With DFT-r2SCAN, we obtain for Fe₃Si [P4/mmm] a volumetric mass density of 7.07 g/cm3, a formation energy with respect to competing phases of 78 meV per atom, a cohesive energy E_c of 4.81 eV atom⁻¹ and an electronic DOS g(E_F) of 0.49 per eV per atom. Measurements on Fe3Si (Fm-3m) find a density of 7.24 g/cm³ (X-ray). Calculations on Sc₅SiSe₅ [C2/m] with DFT-r2SCAN yield a volumetric mass density of 4.44 g/cm3, a formation energy with respect to competing phases of 1 meV per atom, a cohesive energy E_c of 5.16 eV atom⁻¹ and an electronic DOS g(E_F) of 0.23 per eV per atom. Calculations on LiZn3GaS5 [P1] with r²SCAN+rVV10 yield a volumetric mass density of 3.69 g/cm3, a formation energy with respect to competing phases of 9 meV per atom and a cohesive energy E_c of 3.56 eV atom⁻¹. Calculations on BaSe₃ [P4̄2₁m] with r²SCAN+rVV10 yield a volumetric mass density of 5.51 g/cm3, a formation energy with respect to competing phases of -43 meV per atom and a cohesive energy E_c of 3.85 eV atom⁻¹. Measurements on BaSe3 (P-421m) find a density of 5.52 g/cm³ (BaS3 type, X-ray powder diffraction). Calculations on Nb₂O₂(SO₄)₃ [Pna2₁] with r²SCAN+rVV10 yield a volumetric mass density of 3.36 g/cm3, a formation energy with respect to competing phases of -58 meV per atom and a cohesive energy E_c of 5.21 eV atom⁻¹. With r²SCAN+rVV10, we obtain for HfZrS₆ [Pm] a volumetric mass density of 4.64 g/cm3, a formation energy with respect to competing phases of 0 meV per atom and a cohesive energy E_c of 5.31 eV atom⁻¹. Calculations on Ca3Zr2O7 [Cmc21] with DFT-r2SCAN yield a volumetric mass density of 4.26 g/cm3, a formation energy with respect to competing phases of 24 meV per atom and a cohesive energy E_c of 6.64 eV atom⁻¹. Calculations on zircon-type ScVO4 [I41/amd] with r²SCAN+rVV10 yield a volumetric mass density of 3.81 g/cm3, a formation energy with respect to competing phases of -81 meV per atom and a cohesive energy E_c of 6.61 eV atom⁻¹. In experiments on it, the density is 3600 kg/m³. With DFT-r2SCAN, we obtain for CoZn₄ [P2₁3] a volumetric mass density of 8.13 g/cm3, a formation energy with respect to competing phases of 70 meV per atom, a cohesive energy E_c of 2.12 eV atom⁻¹ and an electronic DOS g(E_F) of 0.43 per eV per atom. Calculations on HoRu₂SiC [Cmcm] with DFT-r2SCAN yield a volumetric mass density of 9.14 g/cm3, a formation energy with respect to competing phases of -72 meV per atom and an electronic DOS g(E_F) of 0.44 per eV per atom. With DFT-r2SCAN, we obtain for BaMoTeO₅F₂ [P2₁/c] a volumetric mass density of 5.20 g/cm3, a formation energy with respect to competing phases of -15 meV per atom and a cohesive energy E_c of 5.02 eV atom⁻¹. With DFT-r2SCAN, we obtain for La₂SiN₃ [Cmce] a volumetric mass density of 6.43 g/cm3. Calculations on Heusler ScNi₂Al with DFT-r2SCAN yield a volumetric mass density of 5.80 g/cm3, a formation energy with respect to competing phases of -5 meV per atom, a cohesive energy E_c of 4.85 eV atom⁻¹ and an electronic DOS g(E_F) of 0.54 per eV per atom. Calculations on Sc4MgIn3 [I4/mmm] with r²SCAN+rVV10 yield a volumetric mass density of 5.15 g/cm3, a formation energy with respect to competing phases of 16 meV per atom, a cohesive energy E_c of 3.79 eV atom⁻¹ and an electronic DOS g(E_F) of 0.53 per eV per atom. Calculations on SrMg₂Ga₂N₄ [P4/m] with DFT-r2SCAN yield a volumetric mass density of 4.78 g/cm3, a formation energy with respect to competing phases of -31 meV per atom and a cohesive energy E_c of 4.17 eV atom⁻¹. Experiment gives SrMg2Ga2N4 (tetragonal, I4/m) a density of 4.77 g/cm³ (173 K, calculated from X-ray cell). Calculations on Mg₂CdZn₂S₅ [I4̄m2] with DFT-r2SCAN yield a volumetric mass density of 3.43 g/cm3, a formation energy with respect to competing phases of 26 meV per atom and a cohesive energy E_c of 3.42 eV atom⁻¹.